| compound | symmetry | system | theory | remark | result |
|---|---|---|---|---|---|
| CsCl-type LaTl | No. 221 | - | mBEEF | - | density of states within about 0.2 eV of the Fermi level 0.787 states/eV per atom; mean Fermi velocity 3.556 10⁵ m/s |
| Ru2CuAl6 | No. 12 | (100) slab, 16.7 Å thin film | BLYP | - | density of states within about 0.2 eV of the Fermi level 0.316 states/eV per atom |
| SnSi3CGe3 | No. 38 | (010) slab, 20.6 Å thin film | HSE | doubtful: the cells may differ in a second way, such as a distortion that only some of them made, so their differences needn't come from the stated change | density of states within about 0.2 eV of the Fermi level 0.187 states/eV per atom |
| ordered Ta1.5Nb0.5Mo | No. 123 | (110) slab, 9.1 Å thin film | GGA-PBEsol | - | density of states within about 0.2 eV of the Fermi level 0.995 states/eV per atom |
| Zr4Al | No. 87 | (110) slab, 5.0 Å thin film | DFT-LDA | - | density of states within about 0.2 eV of the Fermi level 1.423 states/eV per atom |
| CaY4Rh5 | No. 123 | (110) slab, 9.6 Å thin film | GGA-PBEsol | - | density of states within about 0.2 eV of the Fermi level 0.618 states/eV per atom |
| MgHfNiZn | F-43m | (110) surface, 6.7 Å film | GGA-PBEsol | - | density of states within about 0.2 eV of the Fermi level 0.822 states/eV per atom |
| Mg7InSn2 | I4/mmm | (100) surface, 7.2 Å film | r²SCAN+D3(BJ) | - | density of states within about 0.2 eV of the Fermi level 0.265 states/eV per atom |
| MgAgCu2 | No. 139 | (100) slab, 9.6 Å thin film | SCAN+rVV10 | - | density of states within about 0.2 eV of the Fermi level 0.410 states/eV per atom |
| Sr5AgZn4 | No. 123 | (110) slab, 5.4 Å thin film | GGA-PBEsol | doubtful | density of states within about 0.2 eV of the Fermi level 0.805 states/eV per atom |
| W2B3 | No. 44 | (010) slab, 12.3 Å thin film | HISS | - | density of states within about 0.2 eV of the Fermi level 0.256 states/eV per atom |
| ZrTi3N4 | I4/mmm | (100) surface, 6.5 Å film | HSE | - | density of states within about 0.2 eV of the Fermi level 0.279 states/eV per atom |
| TiRh2Al3 | No. 123 | (110) slab, 4.2 Å thin film | r²SCAN | - | density of states within about 0.2 eV of the Fermi level 0.726 states/eV per atom |
| MgZr3Pt2PdAl2 | No. 38 | - | r²SCAN+SOC | - | density of states within about 0.2 eV of the Fermi level 0.506 states/eV per atom |
| LuPtAl | No. 62 | (010) slab, 8.7 Å thin film | HSEsol+SOC | - | density of states within about 0.2 eV of the Fermi level 0.407 states/eV per atom |
| Ti2Ni | No. 63 | (010) slab, 8.6 Å thin film | GGA-PBEsol | - | density of states within about 0.2 eV of the Fermi level 1.324 states/eV per atom |